DFT results

Al4 Co1 Ni2 Pt1 (space group Amm2) | PBEsol | formation energy: -0.73 eV per atom